Computed values

1. α-quartz SiO2 (P3221), C on O's site next to interstitial Cu, charge 0, spin 1/2, about C1 symmetry, nucleus: Cu with 1 C at 1.82 Å and 1 O at 1.94 Å, part of the defect, 1.82 Å from the atom with the most spin: HSE (remark: transition-metal guests' couplings missed their lab check; much of the isotropic part may be the PAW potential's error; the orbital term is left out, and may be large) A_iso(⁶³Cu) -171 MHz